* Ag5ZnSb (space group P4/mmm): HSE06 density of states within about 0.4 eV of the Fermi level 0.327 states/eV per atom
* PdTiGe (space group P-62m), substitutional cadmium on the germanium site (next to 6 Pd and 3 Ti), 1/9 substitution: PBEsol (remark: doubtful: the average over energy may be far from the value at the Fermi level itself, and can even change the other way) density of states within about 0.4 eV of the Fermi level 0.678 states/eV per atom
* Sr2ScAu4Ga3 (space group P-4m2), neutral Au-on-Ga antisite (5-fold site), 30-atom cell: HSE06 density of states within about 0.4 eV of the Fermi level 0.421 states/eV per atom
* YLa<sub>2</sub>Mg (space group P4mm): HSE06 density of states within about 0.4 eV of the Fermi level 1.066 states/eV per atom